{"compound": "pyrite-type palladium diselenide", "system": "Au incorporated on the Pd sublattice (AuPd), sublattice concentration 1/8", "method": "optB88-vdW", "DOS within ~0.4 eV of EF [states/eV per atom]": 0.560}
{"compound": "Ag5NiSn2", "space_group": "Pmm2", "system": "Ge substituting for Sn (site 2 of 2), 12.5% Ge", "method": "LDA", "DOS within ~0.4 eV of EF [states/eV per atom]": 0.334}